DFT results

formula	symmetry	functional	result
U6Fe16Si7	Fm-3m	r²SCAN	U 6d partial density of states at the Fermi level per eV per U atom 0.46; U 5f partial density of states at the Fermi level per eV per U atom 1.33; Fe 3d partial density of states at the Fermi level per eV per Fe atom 0.75; Si 3p partial density of states at the Fermi level per eV per Si atom 0.28
Ba2AgO2Cl2	I4/mmm	r²SCAN	Ag 4d partial density of states at the Fermi level per eV per Ag atom 0.26; Ba 5d partial density of states at the Fermi level per eV per Ba atom 0.006; O 2p partial density of states at the Fermi level per eV per O atom 0.16; Cl 3p partial density of states at the Fermi level per eV per Cl atom 0.008
Bi2MgIrO6	P21/c	r²SCAN	Bi 6s partial density of states at the Fermi level per eV per Bi atom 0.009; Bi 6p partial density of states at the Fermi level per eV per Bi atom 0.028; Ir 5d partial density of states at the Fermi level per eV per Ir atom 0.56; O 2p partial density of states at the Fermi level per eV per O atom 0.057
La2Cu2AsO2Te	P4mm	r²SCAN	Te 5s partial density of states at the Fermi level per eV per Te atom 0.004; Te 5p partial density of states at the Fermi level per eV per Te atom 0.28